Computed values

ferroelectric LiNbO3 (space group R3c), Cr on Li's site / r²SCAN with HSE06 band edges (remark: such peaks were too low in GaN; this method missed its lab check on levels) / peak emission energy Eem for electron capture at charge +3 (if radiative) 2.16 eV